Within DFT (r2SCAN), an As dopant on a P site (As_P) (site 3 of 5) in rhombohedral In₅Al₂P₅Sb₂ [R3m] (6.67% As) is found to have a lattice parameter a of 4.227 Å, a c-axis lattice parameter of 72.84 Å, a doped-site bond distance d_avg, averaged over the 4 nearest neighbours of 2.637 Å and a relative change in volume per atom of 0.536 %. Hf substituting for V in VCo3 [Pm-3m] (1 in 8) was studied in BLYP, where its average DOS within approximately ±0.4 eV of the Fermi level equals 1.043 states/eV per atom. Within BEEF-vdW, the (100) surface of monoclinic HfZr₅N₅ [C2/m] (9.6 Å film) (remark: doubtful) is found to have an average DOS within approximately ±0.2 eV of the Fermi level of 0.523 states/eV per atom. The (001) surface of pyrite-type SnN₂ (10.2 Å film) was studied in DFT (r2SCAN), where its E_vac − E_CBM equals 3.8 eV. tetragonal SrCaS₂ [I4₁/amd] was studied in MACE-MPA-0 (machine-learned potential), where its bulk modulus B equals 54 GPa. A neutral Ni-on-La antisite defect (Ni_La) in tetragonal MgLa₂Ni₄Ge₃ [P4̄m2] (30-atom cell, from the pure elements) was studied in BEEF-vdW (remark: doubtful: it includes the strain energy of another functional's geometry), where its formation energy E_f equals 3.5 eV. In the lab, ZrN (Fm-3m) shows a work function of 3.9 eV. The (001) surface of cubic zirconium mononitride (9.1 Å film) was studied in DFT (r2SCAN), where its E_vac − EF equals 2.0 eV. Within hybrid DFT (HSE06), tetragonal La₄PdZn [P4/mcc] is found to have a calculated band-gap energy of 0.0 eV.